Simulation summary

compound & space group & system & functional & remark & result \\
\hline
bare Ir(111) & - & band of the bend of CH bonded to two C and Ir (mixed with the C-C stretch of CH bonded to two C and Ir; the highest in wavenumber of 5 such; 2 modes per cell) at the reacting site before the step C5H5* + H* → CpH (earlier: CpH dissociates at a bond to H), 1.0 nm² cell & r2SCAN+rVV10 & not checked against measurements & infrared intensity (per cell, field normal to the surface) 0.0 km/mol \\
the aqueous cleavage of the Si-N bond of Si(NH2)2-NH in the ring Si(NH2)2NH(SiH2NH)3 (a cluster model of silicon nitride) by HF with H3O⁺ & - & 3 further explicit waters, etchant at 1 mol/L, its parts already together, associative path & B3LYP-D4/C-PCM & this method missed its lab check; another path, with a much lower barrier, may be taken instead; ωB97M-V's Si-N barriers are far below those from measured etch rates & Gibbs energy rise at 25 °C (between the two points that set ωB97M-V's barrier) 37.0 kJ/mol \\
substrate-free ZrO2 film 6 cation layers thick, cut parallel to the (001) plane of the monoclinic P21/c crystal & - & 2×1, no adsorbates, 2 Nd_Zr + 1 V_O / 54 Å², dopants in the outermost cation layer & r2SCAN on r2SCAN+rVV10 geometries & not checked against measurements; includes a lasting rearrangement of the host & solution energy (taking up hexagonal Nd2O3 and giving off monoclinic ZrO2) -0.339 eV per Nd; change on doping in the vacuum-level step (face near the dopants minus far face) -1.91 eV \\
antiparallel-stacked HfS2 bilayer (interlayer sliding, AbC AcB → AbC BaC) & - & stacking sequence read from the bottom up, capital letters denote anions & rev-vdW-DF2 & not checked against measurements; this method probably binds layers somewhat too strongly & interlayer binding energy 17.81 meV/Å²; sliding barrier 11.74 meV per unit cell; sliding barrier per area 1.036 meV/Å² \\
fluorinated m-HfO2(-111) at a coverage of 18.3 F atoms nm⁻² & - & surface Hf atom (bonded to 4 F and 4 O; 2.2 Å below the adsorbate-free surface's top heavy atom) beside intact adsorbed MoF6, at a coverage of 0.76/nm² & PBEsol ΔSCF on r2SCAN+rVV10 geometries & its lab check passed, but had no case like this; the surface is metastable, as it has a lower form; a bond of the surface opens; less sure for a transition metal in a compound & core-level Hf 4f7/2 binding-energy shift (relative to the substrate's own line) 0.95 eV \\
amorphous SiO2 with a surface OH density of 4.1 nm⁻² & - & band of the Si-O stretch of OH bonded to Hf and Si (mixed with the torsion of OH bonded to Si; 2 modes per cell) at the reacting site before the step O-H* + O-Hf(OH)3* → (O)2Hf(OH)2* + H2O (earlier: HfCl4 binds at O-H and loses Cl as HCl, then H2O replaces the grafted group's Cl with OH, releasing HCl (three times)), cell area 1.5 nm² & PBEsol & not checked against measurements; one small patch, and a learned potential made the glass; rough, from few k-points & infrared intensity (per cell, summed over both in-plane directions) 480 km/mol \\
SiH2CH3 adsorbed on Ru/Si-terminated CsCl-type RuSi(110) precovered with 16.5 Ru per nm² & - & surface cell area 0.97 nm² & optB88-vdW//rev-vdW-DF2 & the same calculation in rev-vdW-DF2 missed its lab check on clean surfaces; the program warned about an electronic state & formation energy (against CH4(g), SiH4(g) and H2(g)) -1.95 eV; change in adsorption energy from the clean surface (positive if weaker) -0.91 eV \\
baddeleyite (zirconia) & - & nearest-neighbor Si(Zr)–Ge(Zr) pair, lowest-energy configuration for each charge state & HSE06 & the supercell may bias an open shell's anisotropy; it may have changed its form; not checked against measurements & transition level above the valence band top at -2% biaxial strain in the (001) plane (+1/0) 1.192 eV \\
trimolybdenum silicide (Mo3Si) & Pm-3n & S bound to the Si vacancy, S adjacent to 12 Mo, relative to the defect-free crystal and gas-phase S2, pure Si as reservoir for the removed Si & RPBE on rescaled r2SCAN geometries & not checked against measurements & solution energy (without zero-point energy) 2.16 eV; solution energy (with zero-point energy from r2SCAN) 2.17 eV \\
magnesium oxide (MgO) & Fm-3m & nearest-neighbor N(O)–Li(Mg) pair, charge 0, spin 1, about C2v symmetry, nucleus: Li with 5 O at 1.96 to 2.16 Å and 1 N at 2.28 Å, part of the defect, 2.28 Å from the atom with the most spin & r2SCAN on HSE06 geometries & - & isotropic ⁷Li hyperfine coupling a -1.33 MHz; axial ⁷Li hyperfine coupling b (A∥ = a + 2b) 2.25 MHz; quadrupole coupling eQVzz/h of ⁷Li 0.02 MHz; net spin on the atom (in its Voronoi cell) 0.015 electrons \\
zinc-blende ZnTe & - & Sn(Te), q = -2, no scattering by free electrons or holes & PBEsol (partly with r2SCAN force constants) + T-matrix and Boltzmann transport & the same calculation in r2SCAN missed its lab check on dopants that give free carriers; the defect's scattering is probably a little low; the change in the bonds probably reaches beyond the atoms calculated & threshold defect concentration (lowering the lattice thermal conductivity at 300 K by 10%) 2e+19 cm⁻³; threshold defect concentration (lowering the lattice thermal conductivity at 300 K by 50%) 2.8e+20 cm⁻³ \\
corundum (alumina) & - & nearest-neighbor La(Al)–Hf(Al) pair, 0 charge state, S = 1/2, symmetry close to C3 & r2SCAN on HSE06 geometries & - & net spin on all the Al atoms 0.02 electrons; net spin on all the Hf atoms 0.51 electrons; net spin on all the La atoms 0.17 electrons; net spin on all the O atoms 0.30 electrons \\
polar orthorhombic (Pca21) ZrO2 with Ge on 3.12% of the cation sites and Sn on 3.12% of the cation sites & - & stress-free, one quasi-random Zr30GeSnO64 cell, uniform polarization reversal with oxygen crossing the cation planes, through Pbcm & r2SCAN+rVV10 & not checked against measurements & switching barrier 135.4 meV per formula unit; energy of the reversed state relative to the start, with the dopants left in place 1.0 meV per formula unit; spontaneous polarization (half the charge switched along c) 72.6 μC/cm² \\
hydroxylated w-ZnO(10-10), 3.0 OH_t + 3.0 OH_b + 3.0 H2O per nm² & - & N atom (in C4H13N2Si; bonded to 2 C and Si) of the adsorbed product of the step O-H* + SiH(NMe2)3 → O-SiH(NMe2)2* + HNMe2, at a coverage of 0.75/nm² & r2SCAN ΔSCF on r2SCAN+rVV10 geometries & not checked against measurements; the product may have lower forms & core-level N 1s binding-energy shift (relative to N bonded to 2 C and Si in gaseous SiH(NMe2)3) -0.50 eV; initial-state part of the N 1s shift (relative to N bonded to 2 C and Si in gaseous SiH(NMe2)3) 0.34 eV; final-state (screening) part of the N 1s shift (relative to N bonded to 2 C and Si in gaseous SiH(NMe2)3) -0.84 eV \\
bare β-Si3N4(0001) & - & reaction AlMe3 → AlMe2* + Me* (dissociative adsorption), 1.50 nm² supercell & r2SCAN+rVV10 & - & zero-point correction to the adsorption energy before reaction 0.09 eV \\
O interstitial near the amorphous HfO2/amorphous Al2O3 interface & - & 0.9 Å inside a-Al2O3 from interface 2, coordinated by 2 O (q = +2) or by 2 Al and 2 Hf (q = -2) & HSE06 & one site in one model; shallow levels aren't counted; the defect moves or rebonds away from this site; its depth differs with its charge & stable charge with the Fermi level at the VBM of amorphous HfO2 2 e; stable charge with the Fermi level at the CBM of amorphous HfO2 -2 e \\